Simulation summary

formula, case, theory, remark, E(-1/-2) - E_VBM [eV], pressure coefficient of ε(-1/-2) − EV [meV/GPa], pressure derivative of the (-1/-2) level depth below the conduction-band minimum [meV/GPa]
theta-aluminum oxide, "N_O–Hf_Al center, most stable geometry for each charge state", DD-r²SCAN, not checked against measurements, 7.71, 11, 34